r2SCAN+rVV10 gives the hafnium chromium nitride Hf2CrN [P63/mmc, #194] (remark: not the ground state) a formation energy per atom of -0.80 eV atom⁻¹. DFT-PBEsol gives the calcium hafnium selenide Ca2HfSe4 [I4/mmm, #139] a formation energy per atom of -1.45 eV atom⁻¹. DFT (r2SCAN) gives the cesium bromide CsBr2 [C2/m, #12] a formation energy per atom of -1.52 eV atom⁻¹. DFT (LDA) predicts that CSiTa2 [P63/mmc, #194] has a formation energy per atom of -0.61 eV atom⁻¹. DFT (r2SCAN) gives In2GaN3 [P3m1] a formation energy per atom of -0.20 eV atom⁻¹. r2SCAN-L predicts that B2GeSnZr4 [P-6m2, #187] has a formation energy per atom of -0.62 eV atom⁻¹. LAK predicts that Y2PtAg intermetallic [Fm-3m, #225] has a formation energy per atom of -0.79 eV atom⁻¹. DFT-PBEsol gives Al2Te3 [I41md] a formation energy per atom of -0.37 eV atom⁻¹. Experimentally, Al2Te3 (phase not stated) has a formation enthalpy of -78 kcal/mol (298 K, combustion microbomb calorimetry). PET-OMat-S (machine-learned potential) gives RuRh [P-6m2] a formation energy per atom of 0.03 eV atom⁻¹. DFT (LDA) predicts that CGe2Pb2Si [P3m1, #156] has a formation energy per atom of 0.64 eV atom⁻¹. rVV10 gives NbSe3TeW [P3m1, #156] a formation energy per atom of -0.48 eV atom⁻¹. hybrid DFT (HSE06) gives ordered InP0.75Sb0.25 [Pmm2, #25] a formation energy per atom of -0.27 eV atom⁻¹. DFT-PBEsol gives ZnTa2S6 [P42/mnm] a formation energy per atom of -0.76 eV atom⁻¹. DFT (LDA) gives the potassium lithium platinum fluoride KLiPtF6 [P312, #149] (remark: doubtful: it includes the strain energy of another functional's geometry) a formation energy per atom of -2.34 eV atom⁻¹. r2SCAN+D3(BJ) gives C2HgN2Te2 [P21/c] (remark: doubtful: it relaxed to a cell whose proportions differ from the given one's by over 8%) a formation energy per atom of 0.44 eV atom⁻¹. DFT (LDA) gives Bi2Ge2S5 [P-3m1, #164] a formation energy per atom of -0.40 eV atom⁻¹.